Simulation summary

formula & system & functional & remark & infrared intensity (per cell, field normal to the surface) [km/mol] \\
\hline
hydroxylated α-cristobalite SiO₂(101) (single silanols, 4.9 OH/nm²) & band of the Si-O stretch of OH bonded to Hf and Si (one mode per cell) at the reacting site after the step O-H* + HfBr4 → O-HfBr3* + HBr, 1.6 nm² supercell & DFT-PBEsol & not checked against measurements; the product may have lower forms; less sure, as it couples to atoms that were held & 32 \\
H-terminated Si(100)-(2×1) (one H per dimer atom) & band of the symmetric Ir-O stretch of O bonded to C and Ir (mixed with the C-C stretch of CH3 bonded to C; one mode per cell) at the reacting site after the step Si-H* + Ir(acac)3 → Si-Ir(acac)2* + Hacac, 1.2 nm² supercell & r2SCAN+rVV10 & not checked against measurements; the product may have lower forms & 0.0 \\